Computed values

compound; space group; system; theory; remark; principal component of A(¹⁷⁷Hf) with the smallest absolute value [MHz]; ¹⁷⁷Hf principal hyperfine coupling constant (middle by magnitude) [MHz]; largest-magnitude principal value of the ¹⁷⁷Hf hyperfine tensor [MHz]
baddeleyite-type HfO2; -; substitutional As impurity at the O site, charge +2, spin 1/2, on the O site with 3 Hf at a mean 2.08 Å, about C1 symmetry, nucleus: Hf with 6 O at 2.02 to 2.29 Å and 1 As at 2.83 Å, 2.83 Å from the atom with the most spin; HSE06; "this charge is never the stable one; the isotropic part lacks core polarization"; 52.4; 53.9; 81.6
HfZrO4; Pc; La on Zr's site, polar orthorhombic phase, Hf and Zr in alternate (001) planes, charge 0, spin 1/2, about C1 symmetry, nucleus: Hf with 7 O at 2.02 to 2.27 Å, 4.02 Å from the atom with the most spin; HSE06; "a lower, rearranged state exists; the isotropic part lacks core polarization"; 11.0; 11.3; 25.9
HfSiO4; I41/amd; vacancy of O, charge -3, spin 1/2, about Cs symmetry, nucleus: Hf with 8 O at 2.09 to 2.38 Å, 5.79 Å from the atom with the most spin; HSE06; "hardly checked against measurements for such a metal; the state is in doubt; the orbital term is left out, and may be large; the isotropic part lacks core polarization"; -4.98; -5.34; -6.15
α-quartz SiO2; -; vacancy on the O sublattice neighboring a substitutional Hf impurity at the Si site, charge +1, spin 1/2, about C1 symmetry, nucleus: Hf with 3 O at 1.88 Å, part of the defect, 3.02 Å from the atom with the most spin; HSE06; "this charge is never the stable one; the isotropic part lacks core polarization"; 355; 356; 433